| Crystal | Space group | Case | Functional | Remark | Result | observed |
|---|---|---|---|---|---|---|
| Ta3Mo | P21/m | (010) surface, 4.6 Å film | r2SCAN | - | mean nearest-neighbor separation 2.606 Å; z_max − z_min of the slab's atomic positions 2.251 Å; closest atom–atom distance 2.575 Å | - |
| Ga1 N1 Sc2 Y1 | P4/mmm, tetragonal | neutral interstitial boron atom, 30-atom cell, μ_i = μ_i(pure element) | HSE06 | doubtful: it includes the strain energy of another functional's geometry | defect formation energy 0.0 eV | - |
| Ba1 Co1 O8 Te2 | C2/m, monoclinic | (100) face, thickness t = 4.2 Å | r2SCAN | - | net magnetic moment μ 0.1 μB per atom | - |
| Co3 Ni2 Pt1 | C2/m, monoclinic | - | HSE12s | doubtful: the run may have ended in a false, metastable or unconverged electronic or spin state | largest local magnetic moment (spin contribution) 2.402 μ_B | - |
| ScNi2Au | P4/mmm | neutral Sc vacancy, 32-atom cell, from the pure elements | r2SCAN+rVV10 | - | defect formation energy 3.6 eV | - |
| Ag2 Cu1 Mg1 | Fm-3m, cubic | - | HSE06 | - | density of states N(E) averaged over approximately E_F ± 0.2 eV 0.259 states/eV per atom; mean carrier speed at the Fermi energy 14.29 10⁵ m/s | - |
| eta2-AlCu | - | - | AM05 | - | density of states N(E) averaged over approximately E_F ± 0.4 eV 0.205 states/eV per atom | - |
| Mo1 Ta1 W4 | P2_1/m, monoclinic | titanium-on-tantalum substitution, 1 in every 4 substituted | r2SCAN-L | - | density of states N(E) averaged over approximately E_F ± 0.4 eV 0.429 states/eV per atom | - |
| reidite (zirconium orthosilicate) | I4_1/a, tetragonal | - | WC | - | calculated largest spacing between adjacent energy levels near the Fermi level 4.134 eV; calculated energy separation between the highest filled and lowest empty states 4.134 eV | ZrSiO4 (body-centred tetragonal, I41/amd): band gap = 6.5 eV (approximate) |
| Zn3 Zr1 | Pm-3m, cubic | scandium-on-zirconium substitution, 1 in every 8 substituted | HSE06 | - | energy of substitution 0.0 eV | - |
| SrSnO3 | Imma | Ba substituting for Sr, 25% Ba | LDA | - | strong-absorption edge at α = 10 × 10⁴ cm⁻¹ 3.128 eV; optical reflectance for 589 nm light 16.78 %; index of refraction n for 589 nm light 2.382; imaginary part of the refractive index at 589 nm 0.104; index of refraction n for 193 nm light 2.483; imaginary part of the refractive index at 193 nm 0.831 | - |
| Ge3 O4 | - | film, in (010) orientation,, thickness of about 12 Å, with substitution of the outermost O by Se | optPBE-vdW | doubtful | work function 4.9 eV | - |
| In7GaAs5Sb3 | R3m | neutral Ga-on-In antisite (site 1 of 7), 48-atom cell, from the pure elements | PBEsol | doubtful: it relaxed to a cell whose proportions differ from the given one's by over 8% | defect formation energy 0.0 eV | - |
| Ca1 Cu2 P2 Sr1 | P-3m1, trigonal | (11-20) face, thickness t = 4.0 Å | N12 | - | valence band maximum below the vacuum level 3.2 eV | - |
| TiSi2-type RuAl2 | - | - | optB88-vdW | doubtful: it includes the strain energy of another functional's geometry | ΔH_f -0.7 eV per atom | - |
| Ba2Al2P2O | I4/mmm | - | r2SCAN | - | mean atomic volume 24 A^3/atom | - |
| CdS | P42/mnm | (110) surface, 17.5 Å film | N12-SX | - | electron affinity χ 4.7 eV | CdS (P63mc): electron affinity = 4.5 eV |
| Ge1 Pd1 Ti1 | P31m, trigonal | ruthenium-on-palladium substitution, 1 in every 9 substituted | HSEsol | doubtful: the average over energy may be far from the value at the Fermi level itself, and can even change the other way | density of states N(E) averaged over approximately E_F ± 0.4 eV 0.409 states/eV per atom | - |
| trirutile nickel tantalate | - | (100) face, thickness t = 9.5 Å | HSE06 | - | surface energy 1.2 J/m^2 | - |
| LaYCu2O4 | P-3m1 | (11-20) surface, 5.5 Å film | r2SCAN | - | valence band maximum below the vacuum level 3.5 eV | - |
| Mn1 Ti1 V2 | Immm, orthorhombic | neutral manganese monovacancy, 36-atom cell, μ_i = μ_i(pure element) | HSE06 | doubtful: it includes the strain energy of another functional's geometry | defect formation energy 1.1 eV | - |
| Ag2GaGeTe4 | I-4 | Fe substituting for Ga, 1 in 4 | MACE-MPA-0 (machine-learned potential) | - | energy of substitution 0.9 eV | - |
| Ca5 O6 Sr1 | C2/m, monoclinic | (010) face, thickness t = 5.1 Å | r2SCAN+D3(BJ)-ATM | - | electron affinity χ 1.7 eV | - |
| BaTeSe2 | C2/c | (001) surface, 10.8 Å film | HSE12 | - | calculated band-gap energy 1.6 eV | - |
| AuAg8 | I4/mmm | (100) surface, 4.3 Å film | PBEsol | - | surface energy 1.2 J/m^2 | - |
| Al2 N8 Si3 Zn3 | Pm, monoclinic | oxygen-on-nitrogen substitution (site 6 of 8), 1 in every 16 substituted | HSE06 | doubtful: it includes the strain energy of another functional's geometry | energy of substitution -0.6 eV | - |
| Li1 Mg3 Pd18 W2 | I4mm, tetragonal | - | HISS | - | mean atomic volume 15 A^3/atom | - |
| Bi2 O4 Zn1 | C2/m, monoclinic | (010) face, thickness t = 5.1 Å | r2SCAN | - | calculated band-gap energy 2.1 eV | - |
| Al3 Cu1 Pt2 | P-4m2, tetragonal | neutral aluminum-on-platinum antisite (next to 6 Al and 2 Cu), 24-atom host supercell | r2SCAN+SOC | - | density of states N(E) averaged over approximately E_F ± 0.4 eV 0.382 states/eV per atom | - |
| Cr4 Ge1 Se8 | F-43m, cubic | neutral selenium-on-chromium antisite, 26-atom cell, μ_i = μ_i(pure element) | r2SCAN+rVV10 | doubtful: it includes the strain energy of another functional's geometry | defect formation energy 2.7 eV | - |
| Ca3 Mg4 Sc1 | P4/mmm, tetragonal | (110) face, thickness t = 8.0 Å | r2SCAN | - | density of states N(E) averaged over approximately E_F ± 0.2 eV 1.072 states/eV per atom | - |
| ordered In0.5Al0.5Sb | R3m, rhombohedral | (11-20) face, thickness t = 9.0 Å | HSE06@PBE | - | calculated band-gap energy 1.4 eV | - |